Simulation summary

HSE06 defect energies in mass action gives a 4H-SiC crystal grown in hydrogen (10^−1 bar, 1950 °C, anion share 0.5) with Al incorporated at 10^19.6 cm⁻³ (remark: hydrogen from H2 or its compound with the anion, whichever gives it the lower chemical potential; in holes, at the solubility limit) a common logarithm of the doping limit per cubic centimetre of 18.81.